{"formula": "luzonite-type Ga0.75Al0.25As", "case": "substitutional rhodium impurity at the gallium site, ordered phase of the alloy", "xc": "r2SCAN", "distance from the Rh atom to its nearest neighbour, As (charge +2) [Å]": 2.39, "displacement of the Rh atom from the lattice site (charge +2) [Å]": 0.02, "distance from the Rh atom to its nearest neighbour, As (charge +1) [Å]": 2.40, "displacement of the Rh atom from the lattice site (charge +1) [Å]": 0.09, "distance from the Rh atom to its nearest neighbour, As (charge -2) [Å]": 2.40, "displacement of the Rh atom from the lattice site (charge -2) [Å]": 0.20}
{"formula": "ScF3(100) at its fivefold site", "case": "reaction Sc(SCH3)* + F* + CH3SH(g) → Sc(SCH3)2* + HF(g) at a top Sc atom (originally bonded to 5 F), cell area 1.62 nm²", "xc": "r2SCAN+rVV10", "remark": "not checked against measurements; a state may be metastable; includes a rearrangement of the surface", "reaction energy of the ligand's uptake [eV]": 0.76}
{"formula": "monoclinic hafnia", "sg": "P2_1/c, monoclinic", "case": "defect pair of interstitial copper and a substitutional calcium impurity at the hafnium site, charge 0, spin 1/2, about C1 symmetry, nucleus: Cu with 4 O at 1.90 to 1.94 Å, 1 Ca at 2.52 Å and 1 Hf at 2.58 Å, part of the defect and with the most spin", "xc": "PBEsol on HSE06 geometries", "net spin on the atom (in its Voronoi cell) [electrons]": 0.521}
{"formula": "gaseous V(NtBu)Br3⁺", "case": "doublet, cation of: tribromo(tert-butylimido)vanadium", "xc": "ωB97X-D3(BJ)", "V-N distance [Å]": 1.657, "shortest V-Br distance (center to ligand) [Å]": 2.227, "longest V-Br distance (center to ligand) [Å]": 2.232, "smallest Br-V-Br angle [degrees]": 111, "largest Br-V-Br angle [degrees]": 116, "smallest Br-V-N angle [degrees]": 99}
{"formula": "wurtzite AlN", "sg": "P63mc", "case": "Be on Al's site next to Sc on Al's site, charge 0, spin 1/2, about C1 symmetry, nucleus: Al with 4 N at 1.87 to 1.90 Å, 1.88 Å from the atom with the most spin, the lower in isotropic coupling's size of 2 such", "xc": "HSE06", "remark": "the isotropic part lacks core polarization", "isotropic ²⁷Al hyperfine coupling a [MHz]": -27.6, "axial ²⁷Al hyperfine coupling b (A∥ = a + 2b) [MHz]": 1.08}
{"formula": "reaction TiCpCl3* → TiCpCl2* + Cl* on Al-terminated γ-TiAl(110) precovered with 17.5 Al per nm²", "case": "A = 1.37 nm²", "xc": "harmonic transition-state theory on RPBE//rev-vdW-DF2", "remark": "an adsorbed state may be short-lived; may be too fast, as any rise to the separated fragments isn't counted", "log10 of the forward rate constant in s⁻¹ (200 °C)": 11.3, "log10 of the forward rate constant in s⁻¹ (300 °C)": 11.5, "log10 of the forward rate constant in s⁻¹ (400 °C)": 11.6}
{"formula": "tetragonal (P42/nmc) phase of ZrO2 doped with Eu on 12.5% of cation sites, with 3.12% of the O sites vacant for charge compensation", "case": "cell and ions relaxed to zero stress, single Zr28Eu4O62 SQS cell", "xc": "PBEsol", "remark": "the same calculation in r2SCAN+rVV10 missed its lab check; the tetragonal cell is distorted, and is tetragonal only on average; the cell is held, and may deform if free", "mean static permittivity (at fixed strain)": 37.5, "lowest principal static permittivity (at fixed strain)": 31.5, "middle principal static permittivity (at fixed strain)": 35.8, "highest principal static permittivity (at fixed strain)": 45.3}
{"formula": "bilayer of GaSe-type Ga2SSe (Se-Ga-Ga-S from the bottom) on GaSe midway between AbbA BccB and AbbA CaaC stacking", "case": "anion positions in capital letters, lowest plane first, strained to remove the lattice mismatch", "xc": "rev-vdW-DF2", "remark": "not checked against measurements", "electrostatic potential step (vacuum above minus below) [mV]": -265.5}
{"formula": "hexagonal gallium(III) nitride", "case": "defect pair of a substitutional oxygen impurity at the nitrogen site and a substitutional lithium impurity at the gallium site, charge +1, spin 1, about C1 symmetry, nucleus: Li with 1 O at 1.91 Å and 3 N at 1.94 to 2.31 Å, part of the defect, 2.23 Å from the atom with the most spin", "xc": "PBEsol on HSE06 geometries", "isotropic ⁷Li hyperfine coupling a [MHz]": -4.88, "axial ⁷Li hyperfine coupling b (A∥ = a + 2b) [MHz]": -0.80, "quadrupole coupling eQVzz/h of ⁷Li [MHz]": 0.20, "net spin on the atom (in its Voronoi cell) [electrons]": 0.041}
{"formula": "adsorbate-free Cu(111)", "case": "band of the umbrella of CH3 bonded to Si (3 modes per cell) at the reacting site after the step SiMe3(NMe2) → SiMe3* + NMe2*, simulation cell of 0.9 nm²", "xc": "r2SCAN+rVV10", "remark": "not checked against measurements; the product may have lower forms", "infrared intensity (per cell, field normal to the surface) [km/mol]": 1.1}
{"formula": "wurtzite AlN with Be on 4.17% of the cation sites and Ge on 4.17% of the cation sites", "case": "stress-free, one quasi-random Al44Be2Ge2N48 cell, uniform polarization reversal through the layered hexagonal structure", "xc": "r2SCAN", "remark": "the same calculation in r2SCAN+rVV10 missed its lab check; real films switch at far lower fields", "intrinsic coercive field from the path's steepest slope (forward) [MV/cm]": 32.7, "intrinsic coercive field from the path's steepest slope (backward) [MV/cm]": 33.0}
{"formula": "monoclinic zirconium dioxide", "sg": "P2_1/c, monoclinic", "case": "defect pair of a substitutional germanium impurity at the zirconium site and a substitutional germanium impurity at the zirconium site, charge -1, spin 1/2, about C1 symmetry, nucleus: O with 3 Zr at 2.13 to 2.18 Å, 2.54 Å from the atom with the most spin", "xc": "PBEsol on HSE06 geometries", "remark": "this charge is never the stable one", "isotropic ¹⁷O hyperfine coupling a [MHz]": -61.2, "axial ¹⁷O hyperfine coupling b (A∥ = a + 2b) [MHz]": -12.7, "quadrupole coupling eQVzz/h of ¹⁷O [MHz]": -0.84, "net spin on the atom (in its Voronoi cell) [electrons]": 0.096}